Simulation summary

optPBE-vdW gives Pb3Zn2STe4 (space group R3m, no. 160) a formation energy of -0.36 eV/atom.

MACE-MPA-0 (machine-learned potential) predicts that Ta3SiC (space group Cmcm, no. 63) has a formation energy of -0.62 eV/atom.

r2SCAN+SOC gives Au3AgIn3Sb2 (space group C222_1, no. 20) (remark: doubtful: it includes the strain energy of another functional's geometry) a formation energy of -0.14 eV/atom.

vdW-DF-cx gives Hf2Cu6C (space group Fm-3m) (remark: doubtful: it includes the strain energy of another functional's geometry) a formation energy of 0.30 eV/atom.

rev-vdW-DF2 gives ordered Hf0.8Zr0.2S0.2Se1.8 (space group P3m1, no. 156) (remark: doubtful: it includes the strain energy of another functional's geometry) a formation energy of -1.39 eV/atom.

RPA@r2SCAN predicts that ScPtCuAl (space group F-43m, no. 216) has a formation energy of -0.82 eV/atom.

r2SCAN gives BaMgZnGa2 (space group C2) a formation energy of -0.38 eV/atom.

r2SCAN gives ordered CuGaSe0.25S0.25Te1.5 (space group Pm, no. 6) (remark: doubtful: it includes the strain energy of another functional's geometry) a formation energy of -0.13 eV/atom.

HSE06 gives InZnBi (space group Cm) a formation energy of 0.11 eV/atom.

PBEsol gives Co6NiGe2Si2 (space group P3m1, no. 156) a formation energy of -0.34 eV/atom.

mBEEF gives ordered WSe0.5Te1.5 (space group Pm, no. 6) (remark: doubtful: it includes the strain energy of another functional's geometry) a formation energy of -0.18 eV/atom.

WC gives Cd2MgWO6 (space group P2_1/c, no. 14) (remark: doubtful: it includes the strain energy of another functional's geometry) a formation energy of -1.88 eV/atom.